Simulation summary

Formula; Space group; Case; Theory; Remark; Result
PtCaSi3; I4mm; neutral Si vacancy, site 4b at 0 0.5 0.24, Si-rich; DFT (r2SCAN); -; "energy of formation with atoms fixed at their unrelaxed positions 1.30 eV; ΔM_net 0.0 Bohr magnetons"
Ba2Zn2F9; Pnma; neutral Ba vacancy, site 4c at 0.04 0.25 0.22, Ba-rich; DFT (r2SCAN); -; "energy of formation with atoms fixed at their unrelaxed positions 14.37 eV; ΔM_net 2 Bohr magnetons"
Sc3RuSi3; Pnma; neutral Sc vacancy, site 4c at 0.1 0.25 0.42, Sc-rich; DFT (r2SCAN); -; "energy of formation with atoms fixed at their unrelaxed positions 3.82 eV; ΔM_net 0.0 Bohr magnetons"
Gd2TiO5; Pnma; neutral Ti vacancy, Ti-rich; DFT (r2SCAN); -; "energy of formation with atoms fixed at their unrelaxed positions 16.55 eV; ΔM_net 2 Bohr magnetons"
BiGa2AlB4O12; C2; neutral Al vacancy, Al-rich; DFT (r2SCAN); -; "energy of formation with atoms fixed at their unrelaxed positions 14.97 eV; ΔM_net 1 Bohr magnetons"
fluor-topaz (Al2SiO4F2); -; neutral Al vacancy, Al-rich; DFT (r2SCAN); -; "energy of formation with atoms fixed at their unrelaxed positions 16.10 eV; ΔM_net 3 Bohr magnetons"
Heusler Co2MnSi; Fm-3m; neutral Si vacancy, Si-rich; DFT (r2SCAN); ends as Co on Si's site beside a vacancy of Co; "energy of formation with atoms fixed at their unrelaxed positions 5.02 eV; ΔM_net 2 Bohr magnetons"
GaAl4Sb5; Imm2; neutral Ga vacancy, Ga-rich; r2SCAN+rVV10; -; energy of formation with atoms fixed at their unrelaxed positions 3.19 eV